According to r2SCAN+rVV10, the clean Mo(100) surface after uptake of 5.1 Cl atoms/nm² (periodic surface cell, 0.79 nm² in area) (remark: a rebuilt layer, which a real surface needn't reach; from a provisional projection; r2SCAN+rVV10's magnetism here may be an artefact) has a mean ICOHP of the intact Mo–Mo back bonds before modification, for surface Mo bonded to 1 Cl of the added atoms of -2.24 eV and a back-bond strength as mean ICOHP after modification, intact Mo–Mo bonds of surface Mo bonded to 1 added Cl of -1.89 eV.